Computed values

GGA-PBEsol run on Ag2Zn2AlGaTe6 (space group P1) (remark: doubtful: the gap is so narrow that the bands may be inverted) finished: reciprocal of the direction-averaged inverse hole effective mass = 0.586 mₑ